Computed values

DFT-r2SCAN run on Hf2Be2Tl (space group P4/mbm), (221) surface finished: surface formation energy = 2.11 J m⁻²
DFT-r2SCAN run on monoclinic InGa₁₅Ge₈S₈ (space group C2, monoclinic), (201)-oriented surface finished: surface formation energy = 0.71 J m⁻²
DFT-r2SCAN run on orthorhombic Lu₂Ir₅B₄ (space group Fmmm, orthorhombic), (010)-oriented surface finished: surface formation energy = 2.04 J m⁻²
DFT-r2SCAN run on orthorhombic Y₃Pt₄Si₄ (space group Immm, orthorhombic), (011)-oriented surface finished: surface formation energy = 1.54 J m⁻²
DFT-PBEsol run on cubic MgHfIr₂ (space group Fm3̄m, cubic), (221)-oriented surface finished: surface formation energy = 2.53 J m⁻²
DFT-r2SCAN run on Sc4Mn4Si7 (space group I4/mmm), (210) surface finished: surface formation energy = 1.94 J m⁻²
DFT-r2SCAN run on MnSn15O32 (space group Fmmm), (010) surface finished: surface formation energy = 1.81 J m⁻²
DFT-r2SCAN run on cubic Zr₄Rh₂N (space group Fd3̄m, cubic), (311)-oriented surface finished: surface formation energy = 2.11 J m⁻²
r²SCAN+rVV10 run on tetragonal Co₄Be₃Ge (space group P4/mmm, tetragonal), (113)-oriented surface, without spin polarization finished: surface formation energy = 3.13 J m⁻²
DFT-r2SCAN run on orthorhombic V₂Rh₅Ge (space group Pbam, orthorhombic), (041)-oriented surface finished: surface formation energy = 1.96 J m⁻²
DFT-r2SCAN run on BaPd2SnSb (space group P21/m), (11-2) surface finished: surface formation energy = 0.74 J m⁻²
DFT-r2SCAN run on triclinic AgIn₈(PF₆)₇F₆ (space group P1, triclinic), (010)-oriented surface finished: surface formation energy = 0.07 J m⁻²
r²SCAN+rVV10 run on rhombohedral TlNdTe₂ (space group R3̄m, rhombohedral), (101̄4)-oriented surface finished: surface formation energy = 0.42 J m⁻²
RPBE run on tetragonal CoCdIn₂ (space group P4₂/mnm, tetragonal), (112)-oriented surface, without spin polarization finished: surface formation energy = 0.73 J m⁻²
DFT-r2SCAN run on cubic Au₇Sb (space group Fm3̄m, cubic), (311)-oriented surface finished: surface formation energy = 0.59 J m⁻²
DFT-r2SCAN run on tetragonal tetrapalladium sulfide (Pd₄S) (space group P4̄2₁c, tetragonal), (100)-oriented surface finished: surface formation energy = 1.24 J m⁻²
r²SCAN+rVV10 run on orthorhombic Hf₄O (space group Cmce, orthorhombic), (001)-oriented surface finished: surface formation energy = 2.25 J m⁻²
DFT-r2SCAN run on Dy2Ta3Ge4 (space group P21/c), (100) surface finished: surface formation energy = 1.50 J m⁻²
DFT-r2SCAN run on monoclinic Gd₇TmGa₈O₂₄ (space group Cm, monoclinic), (121̄)-oriented surface finished: surface formation energy = 1.41 J m⁻²
DFT-PBEsol run on Heusler CuAuZn2 (space group Fm-3m), (331) surface finished: surface formation energy = 1.21 J m⁻²
DFT-r2SCAN run on orthorhombic Sc₄BiSe₂ (space group Cmcm, orthorhombic), (130)-oriented surface finished: surface formation energy = 0.66 J m⁻²
DFT-r2SCAN run on trigonal SrZn₂As₂ (space group P3̄m1, trigonal), (101̄2)-oriented surface finished: surface formation energy = 0.62 J m⁻²
DFT-r2SCAN run on triclinic Hf₃SnO₈ (space group P1, triclinic), (1̄11)-oriented surface finished: surface formation energy = 1.35 J m⁻²
DFT-r2SCAN run on orthorhombic silica (SiO₂) (space group Ibam, orthorhombic), (013)-oriented surface finished: surface formation energy = 1.83 J m⁻² [measured: SiO2 (amorphous): mean surface energy = 0.27 J/m² (surface enthalpy)]
DFT-r2SCAN run on orthorhombic Y₁₂Cu₅In (space group Immm, orthorhombic), (101)-oriented surface finished: surface formation energy = 1.15 J m⁻²
DFT-r2SCAN run on trigonal Hf₃IrCu₂ (space group P3̄m1, trigonal), (0001)-oriented surface finished: surface formation energy = 1.81 J m⁻²
DFT-r2SCAN run on cubic Ti₃VO (space group Pm3̄m, cubic), (100)-oriented surface finished: surface formation energy = 1.94 J m⁻²
DFT-r2SCAN run on orthorhombic Tl₂Ag₂GeTe₄ (space group Ibam, orthorhombic), (112)-oriented surface finished: surface formation energy = 0.21 J m⁻²
r²SCAN+rVV10 run on orthorhombic Zr₂CoCuGe₂ (space group Pmc2₁, orthorhombic), (102)-oriented surface finished: surface formation energy = 1.95 J m⁻²
DFT-r2SCAN run on trigonal Tm₃Mg₂Al (space group P3̄m1, trigonal), (101̄1)-oriented surface finished: surface formation energy = 1.18 J m⁻²
r²SCAN+rVV10 run on TiNbMo (space group Fmm2), (011) surface finished: surface formation energy = 2.69 J m⁻²
DFT-r2SCAN run on Sr2TmBiO6 (space group P21/c), (10-1) surface finished: surface formation energy = 1.27 J m⁻²